Simulation summary

[r2SCAN] barium ruthenium iridium oxide (Ba2RuIrO6) (space group R-3m, #166): mean Bader basin volume V_Bader of Ba = 21.9 Å3, mean Bader basin volume V_Bader of Ru = 10.1 Å3, mean Bader basin volume V_Bader of Ir = 12.1 Å3, mean Bader basin volume V_Bader of O = 11.9 Å3
[r2SCAN] LaEuPt2 (space group Amm2): worst-axis ρ0λ = 20.6 ×10⁻¹⁶ Ω m², charge-current spin polarization Pj = -26 %
[r²SCAN+U] Cr3Ti4(PO4)6 (space group P-1): oxygen 2p occupation number per atom = 5.0, occupied O 2p band center relative to the valence band maximum = -5.39 eV
[r2SCAN] Ba-Pd-Al compound BaPd3Al5 (space group Cmcm, #63): plasma energy = 4.21 eV, root-mean-square Fermi velocity = 5.65 ×10⁵ m/s, product of electrical resistivity ρ and carrier mean free path λ = 17.5 ×10⁻¹⁶ Ω m², minimum plasma frequency = 2.54 eV, max. plasma freq. = 5.63 eV, resistivity–mean free path product along the best axis = 10.9 ×10⁻¹⁶ Ω m²
[r2SCAN] Mg-Ag-Ga compound MgAg4Ga4 (space group C2/m, #12): heat of formation = 0.01 eV atom⁻¹
[r2SCAN] rhodium palladium silicide (Rh2PdSi2) (space group P4/mbm, #127): L* value = 68, color coordinate a* = 9, b* (CIELAB color) = 1, chroma C* = 9
[r2SCAN] Fe4CoSi (space group P4/mmm): bulk modulus B0 = 197 GPa
[r2SCAN] V2CrFe (space group P4/mmm): ε2 at 3 eV excluding the intraband (Drude) term = 28, ε2 at 5 eV excluding the intraband (Drude) term = 9.9